Simulation summary

According to r²SCAN+rVV10, initially bare Pd(111), after adsorbing 5.1 Br per nm² (0.79 nm² cell) (remark: from a provisional projection; its electronic state is in doubt; r2SCAN+rVV10's magnetism here may be an artefact) has a ⟨ICOHP⟩ of intact Pd–Pd back bonds, before modification, surface Pd sites taking up 1 added Br of -0.91 eV and an avg. ICOHP (Pd–Pd back bonds, intact), after modification, surface Pd bound to 1 added Br of -0.85 eV.